Computed values

Task: estimate the r2SCAN result for an In atom (neighbours O at 2.07, 2.11, 2.12, 2.18 and 2.24 Å; H at 2.43 Å; nearest metal Zn at 3.05 Å; 2.43 Å from the defect) at interstitial H (charge 0; as H on metal; nearest metals Zn at 1.8 Å, In at 2.4 Å, Zn at 2.5 Å, In at 2.9 Å and Ga at 3.2 Å) in a-InGaZnO₄ (low density, 5.53 g/cc) (remark: a learned potential made the glass; this method's Ga and In couplings were 30 to 70% too small in two measured radicals; the isotropic part lacks core polarization; this form is never the stable one in HSE06).
Answer: isotropic part of the ¹¹⁵In hyperfine tensor -108 MHz, ¹¹⁵In hyperfine coupling tensor principal component (smallest in magnitude) -104 MHz, second-strongest principal hyperfine coupling to the indium-115 nucleus -109 MHz and ¹¹⁵In HFCC (largest-magnitude principal component) -110 MHz

Q: What does RPBE give for an isolated Cu adatom on Co(0001) under 3% biaxial compressive strain (remark: the same calculation in r2SCAN+rVV10 missed its lab check on metal adatoms)?
A: The ΔE_ads from the free atom (negative = exothermic) is -2.491 eV.

Q: What does scalar-relativistic Hartree-Fock give for an isolated pair of neutral S and Cs atoms (lowest electronic state found, relative to the separate atoms) (remark: not checked against measurements)?
A: The interatomic potential energy U(r) at r = 2 Å is 3.792 eV, the interatomic potential energy U(r) at r = 2.2 Å is 1.116 eV and the interatomic potential energy U(r) at r = 2.4 Å is -0.381 eV.

Task: estimate the transition-state theory on r2SCAN+rVV10 result for the reaction Ru(tmm)(CO)3 → C7H5O3Ru* + H* (by C-H scission; Ru(tmm)(CO)3 = tricarbonyl(trimethylenemethane)ruthenium) at a full inhibitor layer of ethanol (bound by EtOH → C2H5O* + ½ H2; 6.7 per nm²), less one molecule per cell, on bare W(110) (1.48 nm² cell, gas at 10 Pa) (remark: not checked against measurements; other bonds change too; the inhibitors move aside, over an unknown barrier; the reference layer relaxed to a lower form; with estimated vibrations).
Answer: Arrhenius Ea of the reaction from the adsorbed state at 250 °C 0.36 eV, log10 of the frequency factor for reaction of the adsorbed molecule in s⁻¹ at 250 °C 10.3, log10 of the forward rate constant from the adsorbed state (s⁻¹) at 250 °C 6.9, log10 of the reverse rate constant in s⁻¹ at 250 °C 8.7 and log10 of the reactive sticking coefficient at 250 °C -7.8

Task: estimate the r2SCAN+rVV10 result for Pca2₁ Hf₀.₅Zr₀.₅O₂ with 6.25% Mg on cation sites, compensated by vacancies on 3.12% of O sites ((111) film, 0% biaxial strain, Hf₁₅Zr₁₅Mg₂O₆₂ SQS cell, single domain, axis 1 = long axis, axis 3 ∥ P (fluorite reference)) (remark: not checked against measurements).
Answer: stiffness tensor element c11 352 GPa, stiffness tensor element c22 385 GPa, stiffness tensor element c33 392 GPa, stiffness tensor element c23 131 GPa, stiffness tensor element c13 110 GPa and stiffness tensor element c12 140 GPa

Q: What does transition-state theory on RPBE//r2SCAN+rVV10 give for the ligand transfer O* + NbF5 → O-NbF4* + F*, which hands F to a top Cu atom (originally bonded to 1 O) on Cu₂O(111) at zero adsorbate coverage (surface unit cell of 1.24 nm²) (remark: not checked against measurements; a higher saddle may lie on the way; a ligand has nearly transferred in the adsorbed state; a lower path may exist; a spin crossing wasn't calculated; a surface atom is also pulled from its site; an electron probably moves on adsorption; its electronic state is in doubt; much of the barrier may be the way back from a partly reacted state; other bonds change too; the surface has already gained unpaired spins)?
A: The log10 of the kinetic constant in s⁻¹ for the adsorbed molecule passing over the barrier at 150 °C is 6.0, the log10 of the kinetic constant in s⁻¹ for the adsorbed molecule passing over the barrier at 250 °C is 7.5 and the log10 of the kinetic constant in s⁻¹ for the adsorbed molecule passing over the barrier at 350 °C is 8.6.

Task: estimate the r2SCAN+rVV10//rev-vdW-DF2 result for the reaction 11/2 AlH3(N(CH3)3)(g) + TaF5(g) → Al3Ta(s) + 5/2 AlHF2(g) + 11/2 N(CH3)3(g) + 7 H2(g) (remark: this method missed its lab check, putting depositions too far uphill).
Answer: ZPE-uncorrected reaction energy (electronic energies only) -1.09 eV, ΔrG at 200 °C, pi = 1 bar for every gas -6.51 eV, ΔrG at 300 °C, pi = 1 bar for every gas -7.55 eV and ΔrG at 400 °C, pi = 1 bar for every gas -8.60 eV

Q: What does DD-PBE0 give for a V_O+2H complex in a-InGaZnO (In:Ga:Zn = 3:2:1) (Fermi level at the conduction-band minimum, relative to ½O₂ and ½H₂) (remark: a learned potential made the glass; not checked against measurements)?
A: The σ of the defect formation energy E^f over all sampled sites for q = +2 is 0.41 eV and the σ of the defect formation energy E^f over all sampled sites for q = 0 is 0.37 eV.

Task: estimate the RPBE result for oxygen at the asymmetric Σ75 (3 -4 0)/(2 -11 10) grain boundary with 52.2° misorientation in body-centered cubic molybdenum (lowest arrangement found, 1.34 solute atoms per nm²) (remark: not checked against measurements).
Answer: average segregation energy per solute atom, referenced to the solute's most stable site in bulk Mo (negative = bound) -2.56 eV

Task: estimate the rev-vdW-DF2 result for a single Se atom adsorbed on a suspended 2H-MoSe₂ monolayer (remark: such values missed their lab check).
Answer: ε(0/-) − Ev 1.74 eV, Ec − ε(0/-) -0.25 eV and defect level ε(0/-1) with respect to the vacuum level -3.79 eV

Q: What does ωB97X-D3(BJ) give for gaseous SiN⁺ (triplet, cation of: silicon mononitride)?
A: The Si-N internuclear distance is 1.781 Å.

Q: What does r2SCAN+rVV10 give for ZnEt2 adsorbed on Si0.5Ge0.5(100)-(2×1), with one Cl on each dimer atom (coverage 0.82 × 10¹⁴ cm⁻², molecular state) (remark: one random arrangement of the alloy; at best metastable, as a reacted form is lower in r2SCAN+rVV10)?
A: The deformation energy of the substrate is 0.00 eV, the adsorbate distortion energy is 0.00 eV, the interaction term of the adsorption energy, with adsorbate and surface in their deformed geometries is -0.43 eV and the non-local van der Waals contribution to the adsorption energy is -0.28 eV.